Calculated properties

the reaction Cu(hfac)2* → Cu(hfac)* + hfac* on Al-terminated θ-CuAl2(001) precovered with 3.8 CH3 per nm², 1.83 nm² cell, hfac: hexafluoroacetylacetonate; rev-vdW-DF2 (remark: this method missed its lab check on clean surfaces' barriers; the saddle has no imaginary mode on a rigid slab; the surface itself rearranges; the search may have missed a lower arrangement of the layer); energy of the transition state relative to the gas-phase reactant -5.55 eV